First-principles data

* tungsten aluminum oxide (WAlO4) [C2/m, #12], substitutional Ir on the W site, 1/6 substitution: GGA-PBEsol substitution energy 4.41 eV
* cesium rubidium yttrium iodide (CsRb2YI6) [R3, #146], substitutional Br on the I site (site 1 of 2), 1/18 substitution: MS-B86bl (remark: doubtful: it includes the strain energy of another functional's geometry) substitution energy -0.58 eV
* ThSi2-type YSi2 [I41/amd], Rh substituting for Si, 1 in 20: GGA-PBEsol substitution energy -2.55 eV
* strontium copper gallium germanide (Sr2Cu3Ga4Ge) [P-4m2, #115], substitutional Sn on the Ge site, 1/4 substitution: HSE06 hybrid DFT substitution energy -0.02 eV